DFT results

| Formula | Space group | System | Theory | Remark | Result |
|---|---|---|---|---|---|
| gas-phase abstraction Rh(MeCp)(chd) + Br → Rh(cyclo[C(CH2)CHCHCHCH])(chd) + HBr | - | chd: 1,3-cyclohexadiene | ωB97M-V//ωB97X-D3(BJ) | this method missed its lab check on activation energies; the saddle lies below the separated products | doublet TS enthalpy relative to isolated reactants (T = 298 K) 3.7 kJ mol⁻¹ |
| oxygen-modified β-Si₃N₄(101̄0) (formerly bare, 2 N substituted by 3 O, 6.0 per nm²) | - | recoil ejection of SiO from the surface, SiO incl. shared ligands, outward surface-normal recoil of 29.02 eV (one trajectory), 3 Si-O, 1 O-Si surface bonds, Si 2.42 Å below the top atom, 1.32 nm² cell, 0 K | r2SCAN molecular dynamics | - | potential energy change ΔV at 47.76 fs along the trajectory 17.90 eV; potential energy change ΔV at 63.71 fs along the trajectory 21.67 eV; potential energy change ΔV at 87.63 fs along the trajectory 23.08 eV; potential energy change ΔV at 124.79 fs along the trajectory 22.12 eV |
| Cu₂O(111) (clean surface) | - | C atom (bonded to 2 C and N) of intact adsorbed aniline, coverage = 0.81/nm2 | PBEsol ΔSCF on r2SCAN+rVV10 geometries | its lab check passed, but had no case like this; another termination may be more stable; the surface is metastable, as it has a lower form; includes a rearrangement of the slab; less sure, as electrons probably drifted into a level that the hole pulls down | E_B(C 1s) (adsorbate-free surface E_vac = 0, calibrated to one experimental line) 291.16 eV |
| 4H-silicon carbide | P6₃mc | aluminum–fluorine defect pair (Al_Si–Fᵢ), 4H polytype, charge -1, spin 1/2, on the hexagonal site of Si, about C1 symmetry, nucleus: Si with 4 C at 1.83 to 1.89 Å, 1.83 Å from the atom with the most spin, mean of 2 alike | r2SCAN on HSE06 geometries | this charge is never the stable one | net spin within the atom's Voronoi cell 0.008 electrons |
| bond-breaking step BH₃* → BH₂* + hydrogen adatom on molybdenum (110) with a preadsorbed N(CH₃)₂ density of 4.5 nm⁻² | - | simulation cell of 1.12 nm² in the surface plane | harmonic transition-state theory on r2SCAN+rVV10//rev-vdW-DF2 | the same calculation in rev-vdW-DF2 missed its lab check on clean surfaces' barriers; the layer rearranges into a higher form than its reference, and a lower one may exist | lg(k_fwd/s⁻¹) at 200 °C 12.8; lg(k_fwd/s⁻¹) at 300 °C 12.9; lg(k_fwd/s⁻¹) at 400 °C 13.0; 300 °C reverse rate constant per site at unit coverages, log10(k/s⁻¹) 9.2 |
| short-circuited IrO₂(100)/Hf₀.₅Zr₀.₅O₂(001)/IrO₂(100) capacitor with a polar Pca2_1 film and O-terminated electrodes | - | 8 cation planes thick, ordered alloy, rutile IrO2 strained to fit the film, abrupt single-domain model, polarization counted from cubic fluorite, with 1/2 O removed and 1/2 F added for each outermost cation at its top interface, at the top electrode | r2SCAN+rVV10 | this method missed its lab check; an electrode reconstructed; includes any change in the interface's bonding | switching-induced shift of the electron injection barrier (P away from minus toward the electrode) 0.93 eV; effective screening length of the electrodes 0.123 Å |
| hexagonal lanthana | P3̄m1 | hafnium–vacancy defect pair (HfLa–VLa), charge -3, spin 1/2, about C1 symmetry, nucleus: La with 7 O at 2.33 to 2.75 Å, 6.8 Å from the atom with the most spin | PBEsol on HSE06 geometries | not fully relaxed; probably depends on the cell's size | net spin within the atom's Voronoi cell 0.006 electrons |
| corundum (aluminum oxide) | - | magnesium–nitrogen defect pair (MgAl–NO), charge +1, spin 1/2, about C1 symmetry, nucleus: Al with 5 O at 1.86 to 1.96 Å and 1 N at 2.06 Å, 2.06 Å from the atom with the most spin | DD-PBE0 on HSE06 geometries | the isotropic part lacks core polarization | ²⁷Al isotropic hyperfine coupling constant -17.3 MHz; b(²⁷Al) = (A_∥ − A_iso)/2 1.34 MHz |